According to DFT (r2SCAN), Ba7ZrCa4Au4 (Imm2) (far pair) has a closest separation of the Zr atom pair of 5.225 Å.